formula & space group & system & method & theoretical minimum direct energy gap [eV] & observed \\
\hline
Li4AuCuSb2 (lithium gold copper antimonide) & R3m & +3% biaxial strain in (0001), no Poisson relaxation & mBJ & 0.158 & - \\
PbMgSSe & Pmm2 & - & DFT-PBE & 0.464 & - \\
ZrSSe & - & sheet, on the lattice of PtSSe & DFT-HSE06 & 1.978 & - \\
LiBiPb2O6 (lithium bismuth lead oxide) & P4/mmm & same cell size and shape as LiBiHf2O6 & DFT-HSE06 & 2.348 & - \\
Mg4ZrSnSi2N8 & P1 & - & DFT-PBE & 3.007 & - \\
Hf2SnS3Se3 & - & sheet & DFT-r2SCAN & 1.257 & - \\
indium oxide & R-3 & [0001]–[11-20] shear strain: +3.6% & BLYP+D3(BJ) & 0.928 & unstrained In2O3 (cubic, Ia-3): band gap 2.8 eV (direct) \\
zinc-blende indium phosphide & F-43m & +0.8% [001] uniaxial strain & PBE0 & 1.972 & unstrained InP (cubic (-43m), F-43m): band gap 1.35 eV \\
NaBiO2 (sodium bismuth oxide) & R-3m & (10-10) plane strained biaxially by +4.5% & PBE+D3(BJ) & 1.591 & - \\
cubic SrZrO3 & Pm-3m & - & r2SCAN0 & 6.401 & - \\
SnPbGeSi3N8 & Pm & +1% biaxial strain in the (001) plane & DFT-PBE & 1.143 & - \\
potassium zirconate & Pnma & - & DFT (LDA) & 3.625 & - \\
titanium dioxide & Fd-3m & (001) plane strained biaxially by +2.4% & DFT-PBEsol & 3.160 & unstrained TiO2 (anatase, I41/amd): smallest direct gap 3.5 eV \\
CdMg3O4 & P3m1 & +1.8% shear strain between [0001] and [11-20] & DFT-r2SCAN & 1.600 & - \\
Sc2ZnSnO6 (scandium zinc tin oxide) & P-6m2 & same cell size and shape as Sc2CdSnO6 & PBEsol0 & 2.014 & - \\
Si2AsP & - & 2D slab, in-plane εxx = εyy = -2% & AM05 & 1.870 & - \\